According to r2SCAN+rVV10, C9H11N3O4 (space group #4) has an energy above hull of 163 meV/atom, a cohesive energy of 4.88 eV/atom and a density of 1.59 g/cm³. According to DFT (r2SCAN), Ba2MgNbO6 (space group #225) has a magnetisation of 0.085 T and a spin polarisation at Fermi level of -99 %. At the r2SCAN+rVV10 level, CuC4N10H10Cl2 (space group P-1) shows a shear modulus of 12.1 GPa, a Young's modulus of 30.3 GPa, a Poisson ratio of 0.25, a density of 2.07 g/cm³, a hydrostatic bulk modulus of 19.5 GPa and a universal anisotropy index of 2.1. At the hybrid DFT (HSE06) level, Li3VS4 (space group P-43m) shows a calculated least direct gap of 3.26 eV and a calculated band gap with spin-orbit coupling of 2.98 eV. At the DFT (r2SCAN) level, Cr2Ta (space group #227) shows an elastic constant (C11) of 350 GPa, an elastic constant (C12) of 215 GPa and an elastic constant (C44) of 96.2 GPa. At the DFT (r2SCAN) level, Al4Pd4Sr3 (space group #71) shows a permittivity at 633 nm (ε1) of -6.7 and a permittivity at 633 nm (ε2) of 13. According to r2SCAN+rVV10, BaBi2F12 (space group #2) has a hole density of states mass of 29 m_e, an effective density of valence states at 300 K of 3.9e+21 per cm³ and a distance to the next valence band of 0.00 eV. At the hybrid DFT (HSE06) level, La3BiO3 (space group C2/m) shows a calculated least direct gap of 1.27 eV, a calculated band gap with spin-orbit coupling of 0.89 eV and a calculated least direct gap with spin-orbit coupling of 1.14 eV.